First-principles data

ZnV$_{2}$O$_{6}$ [C2, No. 5]
functional: r2SCAN+U
ρ: 2.21 g/cm³
formation energy with respect to competing phases: 44 meV per atom

LiMn2Fe4S8 [P-42m]
functional: DFT (r2SCAN)
enthalpy of formation: -0.77 eV/atom

LiMnPO$_{4}$ [Cmcm, No. 63]
functional: PBE0
E$_{g}$ (PBE0): 6.16 eV

ordered Rb$_{0.5}$Na$_{0.5}$CuO$_{2}$ [P$\bar{1}$, No. 2]
functional: r2SCAN+rVV10
ρ: 4.26 g/cm³
formation energy with respect to competing phases: 38 meV per atom
E$_{coh}$: 3.84 eV/atom

Ta$_{2}$NiSi$_{2}$ [P4/mbm, No. 127]
functional: DFT (r2SCAN)
volume: 14.2 A^3/atom

BaSb$_{2}$O$_{4}$ [C222$_{1}$, No. 20]
functional: r2SCAN+rVV10
calculated minimum direct band gap: 2.32 eV

BaPd$_{2}$S$_{4}$ [P2$_{1}$/m, No. 11]
functional: hybrid DFT (HSE06)
calculated E$_{g}$: 1.76 eV

Pt2InAl2 [P-3m1]
functional: DFT (r2SCAN)
ρ: 10.58 g/cm³
formation energy with respect to competing phases: 107 meV per atom
E$_{coh}$: 5.03 eV/atom
density of states at the Fermi energy: 0.19 per eV per atom

KScO$_{2}$ [I$\bar{4}$2d, No. 122]
functional: hybrid DFT (HSE06)
calculated E$_{g}$: 5.27 eV

CsCoMnF$_{6}$ [C2/m, No. 12]
functional: r2SCAN+U
remark: the magnetic order is undecided
net magnetic moment μ: 0.33 μB/atom

LiCaMg [Cmcm, No. 63]
functional: DFT (r2SCAN)
net magnetic moment μ: 0.00 μB/atom

Mg$_{2}$PtCuIn$_{2}$ [C2, No. 5]
functional: DFT (PBE)
net magnetic moment μ: 0.00 μB/atom